formula, symmetry, system, functional, result
monoclinic CsLiGeF₆, C2, -, DD-r²SCANH, median energy of optical transitions 20.60 eV
monoclinic Mo₃Al₈, C2/m, "lithium incorporated on the aluminum sublattice (Li(Al)) (site 4 of 4), 1/24 substitution", HSE06, energy of substitution 1.43 eV